DFT results

PBEsol + Boltzmann transport with a constant mean free path predicts that intermetallic CoIn3 (P4_2/mnm) (structure optimized with r2SCAN) (remark: not checked against measurements) has an orbital MR (B ⊥ I, Bλ = 100 T nm, three-axis average) of 2.5 %, an orbital MR (B ⊥ I, Bλ = 1000 T nm, three-axis average) of 78 %, an orbital LMR at B × MFP = 100 T nm (mean of three axes) of 1.8 % and an orbital LMR at B × MFP = 1000 T nm (mean of three axes) of 41 %.

HSE06 + Boltzmann transport with a constant mean free path predicts that A7 elemental phosphorus (structure optimized with r2SCAN) (remark: not checked against measurements; without dispersion, so weakly bound layers or chains may lie too far apart) has an orbital MR (B ⊥ I, Bλ = 100 T nm, three-axis average) of 4.6 %, an orbital MR (B ⊥ I, Bλ = 1000 T nm, three-axis average) of 140 %, an orbital LMR at B × MFP = 100 T nm (mean of three axes) of 1.9 % and an orbital LMR at B × MFP = 1000 T nm (mean of three axes) of 40 %.

r2SCAN with spin–orbit coupling + Boltzmann transport with a constant mean free path predicts that gamma-Nb4N3 (structure optimized with r2SCAN) (remark: not checked against measurements) has an orbital MR (B ⊥ I, Bλ = 100 T nm, three-axis average) of 0.75 %, an orbital MR (B ⊥ I, Bλ = 1000 T nm, three-axis average) of 25 %, an orbital LMR at B × MFP = 100 T nm (mean of three axes) of 0.19 % and an orbital LMR at B × MFP = 1000 T nm (mean of three axes) of 4.9 %.

r2SCAN + Boltzmann transport with a constant mean free path gives LiTl (Pm-3m) (r2SCAN structure) (remark: not checked against measurements) an orbital MR (B ⊥ I, Bλ = 100 T nm, three-axis average) of 0.96 %, an orbital MR (B ⊥ I, Bλ = 1000 T nm, three-axis average) of 28 %, an orbital LMR at B × MFP = 100 T nm (mean of three axes) of 0.57 % and an orbital LMR at B × MFP = 1000 T nm (mean of three axes) of 16 %.

HSE06 + Boltzmann transport with a constant mean free path gives intermetallic LaPd5 (P6/mmm) (structure optimized with r2SCAN) (remark: not checked against measurements) an orbital MR (B ⊥ I, Bλ = 100 T nm, three-axis average) of 2.5 %, an orbital MR (B ⊥ I, Bλ = 1000 T nm, three-axis average) of 49 %, an orbital LMR at B × MFP = 100 T nm (mean of three axes) of 1.5 % and an orbital LMR at B × MFP = 1000 T nm (mean of three axes) of 22 %.

PBEsol + Boltzmann transport with a constant mean free path gives barium chromium nitride (Ba3CrN3) (P6_3/m) (structure optimized with r2SCAN) (remark: not checked against measurements; the structure isn't fully relaxed) an orbital MR (B ⊥ I, Bλ = 100 T nm, three-axis average) of 0.66 %, an orbital MR (B ⊥ I, Bλ = 1000 T nm, three-axis average) of 48 %, an orbital LMR at B × MFP = 100 T nm (mean of three axes) of 0.42 % and an orbital LMR at B × MFP = 1000 T nm (mean of three axes) of 25 %.

LAK + Boltzmann transport with a constant mean free path predicts that BaMg2Sn2 (P4/nmm) (r2SCAN structure) (remark: not checked against measurements) has an orbital MR (B ⊥ I, Bλ = 100 T nm, three-axis average) of 4.4 %, an orbital MR (B ⊥ I, Bλ = 1000 T nm, three-axis average) of 130 %, an orbital LMR at B × MFP = 100 T nm (mean of three axes) of 1.2 % and an orbital LMR at B × MFP = 1000 T nm (mean of three axes) of 7.9 %.

PBEsol + Boltzmann transport with a constant mean free path gives orthorhombic platinum monogermanide (after r2SCAN structural relaxation, unit cell with b < a < c) (remark: not checked against measurements) an orbital MR (B ⊥ I, Bλ = 100 T nm, three-axis average) of 1.2 %, an orbital MR (B ⊥ I, Bλ = 1000 T nm, three-axis average) of 37 %, an orbital LMR at B × MFP = 100 T nm (mean of three axes) of 0.49 % and an orbital LMR at B × MFP = 1000 T nm (mean of three axes) of 9.9 %.

PBEsol + Boltzmann transport with a constant mean free path predicts that palladium phosphide (Pd15P2) (R-3) (structure optimized with r2SCAN) (remark: not checked against measurements) has an orbital MR (B ⊥ I, Bλ = 100 T nm, three-axis average) of 4.1 %, an orbital MR (B ⊥ I, Bλ = 1000 T nm, three-axis average) of 83 %, an orbital LMR at B × MFP = 100 T nm (mean of three axes) of 2.3 % and an orbital LMR at B × MFP = 1000 T nm (mean of three axes) of 36 %.

r2SCAN + Boltzmann transport with a constant mean free path gives niobium cobalt silicide (NbCoSi) (Pnma) (after r2SCAN structural relaxation, unit cell with b < a < c) (remark: not checked against measurements) an orbital MR (B ⊥ I, Bλ = 100 T nm, three-axis average) of 2.1 %, an orbital MR (B ⊥ I, Bλ = 1000 T nm, three-axis average) of 72 %, an orbital LMR at B × MFP = 100 T nm (mean of three axes) of 0.92 % and an orbital LMR at B × MFP = 1000 T nm (mean of three axes) of 21 %.

PBEsol + Boltzmann transport with a constant mean free path gives LaAu2 (P6/mmm) (r2SCAN structure) (remark: not checked against measurements; the lattice has imaginary phonons at 295 K in one or more functionals) an orbital MR (B ⊥ I, Bλ = 100 T nm, three-axis average) of 1.0 %, an orbital MR (B ⊥ I, Bλ = 1000 T nm, three-axis average) of 37 %, an orbital LMR at B × MFP = 100 T nm (mean of three axes) of 0.43 % and an orbital LMR at B × MFP = 1000 T nm (mean of three axes) of 8.5 %.

LAK + Boltzmann transport with a constant mean free path predicts that AuAl (P21/m) (r2SCAN structure, axes b < a < c) (remark: not checked against measurements) has an orbital MR (B ⊥ I, Bλ = 100 T nm, three-axis average) of 2.0 %, an orbital MR (B ⊥ I, Bλ = 1000 T nm, three-axis average) of 45 %, an orbital LMR at B × MFP = 100 T nm (mean of three axes) of 0.71 % and an orbital LMR at B × MFP = 1000 T nm (mean of three axes) of 15 %.

r2SCAN + Boltzmann transport with a constant mean free path gives intermetallic Hf5Sn4 (P6_3/mcm) (structure optimized with r2SCAN) (remark: not checked against measurements) an orbital MR (B ⊥ I, Bλ = 100 T nm, three-axis average) of 4.7 %, an orbital MR (B ⊥ I, Bλ = 1000 T nm, three-axis average) of 90 %, an orbital LMR at B × MFP = 100 T nm (mean of three axes) of 2.1 % and an orbital LMR at B × MFP = 1000 T nm (mean of three axes) of 26 %.

PBEsol + Boltzmann transport with a constant mean free path predicts that ScPdZn (Cmcm) (r2SCAN structure, axes a < c < b) (remark: not checked against measurements) has an orbital MR (B ⊥ I, Bλ = 100 T nm, three-axis average) of 2.4 %, an orbital MR (B ⊥ I, Bλ = 1000 T nm, three-axis average) of 44 %, an orbital LMR at B × MFP = 100 T nm (mean of three axes) of 1.1 % and an orbital LMR at B × MFP = 1000 T nm (mean of three axes) of 20 %.

r2SCAN with spin–orbit coupling + Boltzmann transport with a constant mean free path predicts that Ba3Al2Ge2 (Immm) (r2SCAN structure, axes a < b < c) (remark: not checked against measurements) has an orbital MR (B ⊥ I, Bλ = 100 T nm, three-axis average) of 1.0 %, an orbital MR (B ⊥ I, Bλ = 1000 T nm, three-axis average) of 43 %, an orbital LMR at B × MFP = 100 T nm (mean of three axes) of 0.34 % and an orbital LMR at B × MFP = 1000 T nm (mean of three axes) of 5.1 %.

PBEsol + Boltzmann transport with a constant mean free path gives rhodium silicide (Rh2Si) (Pnma) (after r2SCAN structural relaxation, unit cell with b < a < c) (remark: not checked against measurements) an orbital MR (B ⊥ I, Bλ = 100 T nm, three-axis average) of 3.0 %, an orbital MR (B ⊥ I, Bλ = 1000 T nm, three-axis average) of 68 %, an orbital LMR at B × MFP = 100 T nm (mean of three axes) of 1.3 % and an orbital LMR at B × MFP = 1000 T nm (mean of three axes) of 23 %.

LAK + Boltzmann transport with a constant mean free path gives calcium platinum silicide (CaPtSi) (P2_1/c) (after r2SCAN structural relaxation, unit cell with b < a < c) (remark: not checked against measurements) an orbital MR (B ⊥ I, Bλ = 100 T nm, three-axis average) of 1.3 %, an orbital MR (B ⊥ I, Bλ = 1000 T nm, three-axis average) of 62 %, an orbital LMR at B × MFP = 100 T nm (mean of three axes) of 0.48 % and an orbital LMR at B × MFP = 1000 T nm (mean of three axes) of 13 %.

PBEsol + Boltzmann transport with a constant mean free path predicts that intermetallic PtCu3 (Pm-3m) (structure optimized with r2SCAN) (remark: not checked against measurements) has an orbital MR (B ⊥ I, Bλ = 100 T nm, three-axis average) of 0.87 %, an orbital MR (B ⊥ I, Bλ = 1000 T nm, three-axis average) of 18 %, an orbital LMR at B × MFP = 100 T nm (mean of three axes) of 0.14 % and an orbital LMR at B × MFP = 1000 T nm (mean of three axes) of 2.5 %.

r2SCAN + Boltzmann transport with a constant mean free path gives OsO2 (P42/mnm) (r2SCAN structure) (remark: not checked against measurements) an orbital MR (B ⊥ I, Bλ = 100 T nm, three-axis average) of 1.2 %, an orbital MR (B ⊥ I, Bλ = 1000 T nm, three-axis average) of 32 %, an orbital LMR at B × MFP = 100 T nm (mean of three axes) of 1.0 % and an orbital LMR at B × MFP = 1000 T nm (mean of three axes) of 16 %.

r2SCAN + Boltzmann transport with a constant mean free path predicts that rubidium zinc antimonide (Rb2Zn5Sb4) (Cmcm) (after r2SCAN structural relaxation, unit cell with b < a < c) (remark: not checked against measurements; without dispersion, so weakly bound layers or chains may lie too far apart; its Fermi surface is small, so slight doping could change this greatly; it has a gap, or nearly one, in some functional, so may be no metal) has an orbital MR (B ⊥ I, Bλ = 100 T nm, three-axis average) of 5.6 %, an orbital MR (B ⊥ I, Bλ = 1000 T nm, three-axis average) of 270 %, an orbital LMR at B × MFP = 100 T nm (mean of three axes) of 0.32 % and an orbital LMR at B × MFP = 1000 T nm (mean of three axes) of 1.9 %.

r2SCAN with spin–orbit coupling + Boltzmann transport with a constant mean free path gives lutetium ruthenium germanide (Lu3Ru2Ge3) (Cmcm) (r2SCAN-optimized geometry with lattice parameters a < b < c) (remark: not checked against measurements) an orbital MR (B ⊥ I, Bλ = 100 T nm, three-axis average) of 2.0 %, an orbital MR (B ⊥ I, Bλ = 1000 T nm, three-axis average) of 53 %, an orbital LMR at B × MFP = 100 T nm (mean of three axes) of 0.45 % and an orbital LMR at B × MFP = 1000 T nm (mean of three axes) of 8.7 %.

r2SCAN with spin–orbit coupling + Boltzmann transport with a constant mean free path gives BaPtSi3 (I4mm) (r2SCAN structure) (remark: not checked against measurements) an orbital MR (B ⊥ I, Bλ = 100 T nm, three-axis average) of 1.3 %, an orbital MR (B ⊥ I, Bλ = 1000 T nm, three-axis average) of 35 %, an orbital LMR at B × MFP = 100 T nm (mean of three axes) of 0.63 % and an orbital LMR at B × MFP = 1000 T nm (mean of three axes) of 14 %.

r2SCAN with spin–orbit coupling + Boltzmann transport with a constant mean free path predicts that Cu2Mo3Se4 (P-1) (r2SCAN structure, axes a < b < c) (remark: not checked against measurements) has an orbital MR (B ⊥ I, Bλ = 100 T nm, three-axis average) of 1.8 %, an orbital MR (B ⊥ I, Bλ = 1000 T nm, three-axis average) of 59 %, an orbital LMR at B × MFP = 100 T nm (mean of three axes) of 0.97 % and an orbital LMR at B × MFP = 1000 T nm (mean of three axes) of 27 %.

PBEsol + Boltzmann transport with a constant mean free path gives calcium platinum phosphide (CaPtP) (Pmc2_1) (r2SCAN cell and atomic positions, with b > c > a) (remark: not checked against measurements; it has a gap, or nearly one, in some functional, so may be no metal) an orbital MR (B ⊥ I, Bλ = 100 T nm, three-axis average) of 1.5 %, an orbital MR (B ⊥ I, Bλ = 1000 T nm, three-axis average) of 93 %, an orbital LMR at B × MFP = 100 T nm (mean of three axes) of 0.079 % and an orbital LMR at B × MFP = 1000 T nm (mean of three axes) of 0.95 %.

HSE06 + Boltzmann transport with a constant mean free path predicts that intermetallic ZrTi2Ni9 (R-3m) (structure optimized with r2SCAN) (remark: not checked against measurements) has an orbital MR (B ⊥ I, Bλ = 100 T nm, three-axis average) of 0.97 %, an orbital MR (B ⊥ I, Bλ = 1000 T nm, three-axis average) of 39 %, an orbital LMR at B × MFP = 100 T nm (mean of three axes) of 0.32 % and an orbital LMR at B × MFP = 1000 T nm (mean of three axes) of 11 %.

r2SCAN + Boltzmann transport with a constant mean free path predicts that δ-Pd2Al3 (P-3m1) (structure optimized with r2SCAN) (remark: not checked against measurements) has an orbital MR (B ⊥ I, Bλ = 100 T nm, three-axis average) of 0.87 %, an orbital MR (B ⊥ I, Bλ = 1000 T nm, three-axis average) of 26 %, an orbital LMR at B × MFP = 100 T nm (mean of three axes) of 0.36 % and an orbital LMR at B × MFP = 1000 T nm (mean of three axes) of 7.2 %.

r2SCAN with spin–orbit coupling + Boltzmann transport with a constant mean free path predicts that lutetium dodecaboride (Fm-3m) (structure optimized with r2SCAN) (remark: not checked against measurements) has an orbital MR (B ⊥ I, Bλ = 100 T nm, three-axis average) of 0.31 %, an orbital MR (B ⊥ I, Bλ = 1000 T nm, three-axis average) of 14 %, an orbital LMR at B × MFP = 100 T nm (mean of three axes) of 0.14 % and an orbital LMR at B × MFP = 1000 T nm (mean of three axes) of 5.1 %.

PBEsol + Boltzmann transport with a constant mean free path predicts that V2B3 (Cmcm) (r2SCAN structure, axes c < a < b) (remark: not checked against measurements) has an orbital MR (B ⊥ I, Bλ = 100 T nm, three-axis average) of 2.0 %, an orbital MR (B ⊥ I, Bλ = 1000 T nm, three-axis average) of 46 %, an orbital LMR at B × MFP = 100 T nm (mean of three axes) of 1.1 % and an orbital LMR at B × MFP = 1000 T nm (mean of three axes) of 18 %.

r2SCAN + Boltzmann transport with a constant mean free path predicts that indium triphosphide (R-3m) (structure optimized with r2SCAN) (remark: not checked against measurements) has an orbital MR (B ⊥ I, Bλ = 100 T nm, three-axis average) of 2.4 %, an orbital MR (B ⊥ I, Bλ = 1000 T nm, three-axis average) of 83 %, an orbital LMR at B × MFP = 100 T nm (mean of three axes) of 0.86 % and an orbital LMR at B × MFP = 1000 T nm (mean of three axes) of 13 %.

r2SCAN + Boltzmann transport with a constant mean free path predicts that intermetallic BaZn2Sn2 (P4/nmm) (structure optimized with r2SCAN) (remark: not checked against measurements) has an orbital MR (B ⊥ I, Bλ = 100 T nm, three-axis average) of 4.7 %, an orbital MR (B ⊥ I, Bλ = 1000 T nm, three-axis average) of 110 %, an orbital LMR at B × MFP = 100 T nm (mean of three axes) of 2.4 % and an orbital LMR at B × MFP = 1000 T nm (mean of three axes) of 19 %.

HSE06 + Boltzmann transport with a constant mean free path predicts that C14 CaMg2 (structure optimized with r2SCAN) (remark: not checked against measurements) has an orbital MR (B ⊥ I, Bλ = 100 T nm, three-axis average) of 6.5 %, an orbital MR (B ⊥ I, Bλ = 1000 T nm, three-axis average) of 120 %, an orbital LMR at B × MFP = 100 T nm (mean of three axes) of 2.6 % and an orbital LMR at B × MFP = 1000 T nm (mean of three axes) of 31 %.

HSE06 + Boltzmann transport with a constant mean free path predicts that C14 SrMg2 (structure optimized with r2SCAN) (remark: not checked against measurements) has an orbital MR (B ⊥ I, Bλ = 100 T nm, three-axis average) of 5.6 %, an orbital MR (B ⊥ I, Bλ = 1000 T nm, three-axis average) of 100 %, an orbital LMR at B × MFP = 100 T nm (mean of three axes) of 2.3 % and an orbital LMR at B × MFP = 1000 T nm (mean of three axes) of 26 %.